Calculated properties

a bilayer of ZrSSe (S-Zr-Se from the bottom) on ZrSSe (Se-Zr-S from the bottom) sliding from AcB CaB to AcB AbC stacking (atomic planes listed from the bottom, A/B/C for anions and a/b/c for cations) was studied in rev-vdW-DF2 (remark: not checked against measurements; sensitive to the choice of valence shells), where its shear domain wall energy (Frenkel-Kontorova model) equals 0.605 eV/nm, its tensile domain wall energy (Frenkel-Kontorova model) equals 0.955 eV/nm and its tensile domain wall thickness in the FK model equals 7.17 nm.
an antiparallel bilayer of Bi2SeTe2 sliding from AbCaB CbAcB to AbCaB AcBaC stacking (sites lettered from the bottom, anions in capitals) was studied in optB86b-vdW (remark: not checked against measurements; sensitive to the choice of valence shells), where its shear domain wall energy (Frenkel-Kontorova model) equals 0.874 eV/nm, its tensile domain wall energy (Frenkel-Kontorova model) equals 1.430 eV/nm and its tensile domain wall thickness in the FK model equals 5.46 nm.